Simulation summary

N substituting for O at the 180° domain wall on (010) in ferroelectric orthorhombic (Pca2_1) ZrO2, tetragonal mode in antiphase across the wall, in-register polar layers (Pbca-like), -1 charge state, defect position (0.25, 0.25, 0.25) in nonpolar parent cell units, O site of coordination number 4, one defect every 54 Å² of wall, wall motion via oxygen crossing the cation layer; r²SCAN+rVV10 (remark: not checked against measurements; uncorrected for its images' field, which can attract the wall); energy barrier for the domain wall to step through the defect in the easier direction: 0.666 eV; Eb (wall step through the defect, harder direction): 0.673 eV; ΔE_barrier for the DW to pass the defect, overall, easier direction: 0.733 eV; Ea for domain-wall motion past the defect (overall, hard direction): 0.737 eV
Sr in place of Al at the 180° domain wall on (11-20) in wurtzite AlN, the armchair inversion boundary, charge -1, one defect per 107 Å² of wall, wall moving held flat; PBEsol on r²SCAN+rVV10 geometries (remark: not checked against measurements; uncorrected for its images' field, which can attract the wall); energy barrier for the domain wall to step through the defect in the easier direction: 1.763 eV; Eb (wall step through the defect, harder direction): 1.763 eV; ΔE_barrier for the DW to pass the defect, overall, easier direction: 2.143 eV; Ea for domain-wall motion past the defect (overall, hard direction): 2.143 eV
Mg replacing Ga at the 180° (10-10) DW in wurtzite-phase GaN, zigzag IDB* wall, defect charge q = -1, A_wall = 197 Å² per defect, flat-wall switching path; r²SCAN on r²SCAN+rVV10 geometries (remark: not checked against measurements; uncorrected for its images' field, which can attract the wall); energy barrier for the domain wall to step through the defect in the easier direction: 6.409 eV; Eb (wall step through the defect, harder direction): 6.597 eV; ΔE_barrier for the DW to pass the defect, overall, easier direction: 6.743 eV; Ea for domain-wall motion past the defect (overall, hard direction): 6.743 eV
co-substituted Sc_Al–O_N pair at the 180° (10-10) DW in wurtzite-phase AlN, IDB*-type inversion domain wall (zigzag), defect in the +1 charge state at (0.333, 0.667, 0) and (0.333, 0.667, 0.5) of the non-polar reference cell, areal defect density 1/93 Å⁻², flat-wall migration; r²SCAN+rVV10 (remark: not checked against measurements; uncorrected for its images' field, which can attract the wall); energy barrier for the domain wall to step through the defect in the easier direction: 3.017 eV; Eb (wall step through the defect, harder direction): 3.545 eV; ΔE_barrier for the DW to pass the defect, overall, easier direction: 3.379 eV; Ea for domain-wall motion past the defect (overall, hard direction): 3.559 eV